We ran RPBE//rev-vdW-DF2 on Si2Cl6(ads) → 2 SiCl3(ads) on NiSi(111) with Ni/Si termination (remark: only an estimate, as no saddle converged) and found that its Ea,app (from the gas-phase reactant) is 1.55 eV.
We ran LAK with a full core hole on r2SCAN geometries on an O atom (of a hydroxyl; neighbours Zn at 1.97 Å (which has 4 O), In at 2.11 Å (6 O); H at 0.984 Å; 0.98 Å from the defect) at interstitial H (charge +1; as a hydroxyl; nearest metals Zn at 2.5 Å, In at 2.7 Å, Zn at 2.8 Å, Ga at 3.0 Å and Zn at 3.0 Å) in amorphous In-Ga-Zn-O (In:Ga:Zn = 1:3:2) (1 eV broadening, energies calibrated against the measured ZnO peak) (remark: not checked against measurements; a learned potential made the glass) and found that its absorption cross-section at the only O K-edge peak is 1.58 Mb.
We ran rev-vdW-DF2 on Si2 adsorbed on Si-terminated MnP-type RhSi(011) (axes b < a < c) (remark: this method missed its lab check) and found that its formation energy referenced to gas-phase SiH4 and H2 is -0.69 eV.
When the etch step *Al + *OH + HF(g) + H2O(g) → *Al-F + H2O(g) + H2O(g) (HF turning OH into H2O, with H2O as the proton's relay) on AlN(0001) with 0.75 ML OH and 0.25 ML H2O on the top-layer Al sites (1.00 nm² slab model) is calculated with rev-vdW-DF2//r2SCAN+rVV10 (remark: not checked against measurements; a lower path may exist; other bonds change too; the polar slab has an unscreened field; the surface is metastable, as it has a lower form), the activation barrier (from an intermediate) is 0.74 eV, the ΔE‡ measured from the separated reactants is -0.68 eV, the ΔE‡_rev (adsorbed products → TS) is 0.89 eV and the max(E_later − E_earlier) over all pairs of states on the reaction pathway, desorption included is 1.18 eV.